At the TASK level, an O vacancy near the interface of monoclinic HfO2(001) on amorphous SiO2 (at a depth of 6.2 Å in amorphous SiO2 from interface 2, 2-fold coordinated by Si) (remark: one site in one model; a metastable level in HSE06; includes a wider rearrangement of the stack; the same calculation in HSE06 missed its lab check) shows a transition level above valence band of monoclinic HfO2 (+1/0) of 2.09 eV.